Q: What does r²SCAN give for SrAgVTe3 (P21/m)?
A: The heat of formation is -0.9 eV/atom.

Q: What does r2SCAN+rVV10 give for Co_Ir in IrPd7 (Fm-3m) (1 in 4)?
A: The spin polarization near the Fermi level is -26.09 %, the cell spin magnetic moment is 14.69 Bohr magnetons and the maximum local spin moment is 2.332 Bohr magnetons.

Task: estimate the HISS result for LiBi3O4At2 (Amm2).
Answer: computed bandgap 2.1 eV

Task: estimate the HSE06+BSE result for SrMoO4 (I41/amd).
Answer: binding energy E_bind of the lowest momentum-direct exciton 2.118 eV, optical gap (lowest bright exciton) 3.749 eV and BSE refractive index at 589 nm 1.852
In the lab, SrMoO4 (scheelite, I41/a) shows a refractive index of 1.94 (single crystal).

Task: estimate the HSE06 result for Ca3FeN3 (Cmcm) (remark: doubtful).
Answer: computed bandgap 1.2 eV

Task: estimate the PBEsol result for SrCu3 (P63/mmc).
Answer: lowest zone-center optical phonon frequency (negative if imaginary) 39.02 1/cm

Q: What does PBEsol give for the (11-20) surface of wurtzite MgS (P63mc) (18.1 Å film)?
A: The CBM depth below vacuum is 3.2 eV.

Q: What does PET-OMat-S (machine-learned potential) give for Ag5AuSn2 (Amm2)?
A: The maximum phonon frequency at Γ (simulation cell) is 149.3 1/cm.